{"formula": "SnPd7Te2", "sg": "I4/mmm", "xc": "r2SCAN", "density of states at the Fermi level with spin-orbit coupling [per eV per atom]": 0.46}
{"formula": "Zn17Mg2", "sg": "R-3m", "xc": "r2SCAN", "width of the energy range where the principal components of Re ε differ in sign [eV]": 0.00, "⟨ε_2^inter⟩ (800–2500 nm)": 77}
{"formula": "EuRaF5", "sg": "C2/c", "xc": "r2SCAN shifted to the HSE06 gap", "refractive index extrapolated to infinite wavelength": 1.51, "ε_∞": 2.29, "real refractive index (589 nm)": 1.52, "Δn (long-wavelength limit)": 0.016, "birefringence at 589 nm": 0.016, "V_d": 110}
{"formula": "Rh2Sr2Ge", "sg": "C2/c", "xc": "r2SCAN", "worst-axis resistivity scaling figure of merit ρ_0 × λ [×10⁻¹⁶ Ω m²]": 45.9}
{"formula": "VCrSe3", "sg": "R-3", "xc": "r2SCAN", "PDOS(E_F) of chromium 3d orbitals per eV per atom of Cr": 0.059, "PDOS(E_F) of vanadium 3d orbitals per eV per atom of V": 0.54, "PDOS(E_F) of selenium 4p orbitals per eV per atom of Se": 0.079}
{"formula": "C32H28N2O6S2", "sg": "P-1", "xc": "r2SCAN+rVV10", "hole effective mass m_h* at 8° to the [101] axis [m_e]": 2.0, "hole effective mass at 8° from the normal to the ac plane [m_e]": 11}
{"formula": "Zn3Ba", "sg": "Pmmn", "xc": "r2SCAN", "shortest Zn–Zn distance [Å]": 2.58, "minimum barium–zinc bond distance d_min [Å]": 3.45}
{"formula": "Cs8HBr4Cl3", "sg": "R-3m", "xc": "HSE06", "calculated bandgap [eV]": 4.1}
{"formula": "Zn2RhSr", "sg": "R-3m", "xc": "r2SCAN", "mean Bader basin volume V_Bader of Sr [Å3]": 21.1, "mean Bader basin volume V_Bader of Rh [Å3]": 27.7, "mean Bader basin volume V_Bader of Zn [Å3]": 18.9}
{"formula": "K2MnBr2F2", "sg": "I4/mmm", "xc": "r2SCAN+U shifted to the HSE06 gap", "direct absorption onset at α = 1 μm⁻¹ [eV]": 5.77, "calculated offset of the absorption onset above the band gap [eV]": 0.57, "direct absorption onset at α = 10 μm⁻¹ [eV]": 6.41, "coefficient of direct absorption for 589 nm light [per μm]": 0.00, "photovoltaic efficiency limit of a 0.5 μm film from direct optical transitions [%]": 0.0}
{"formula": "NaKF2", "sg": "R-3m", "xc": "r2SCAN", "average electron effective mass [m_e]": 0.56}
{"formula": "Mn4La3SrO12", "sg": "Im-3m", "xc": "HSE06", "calculated bandgap [eV]": 0.0}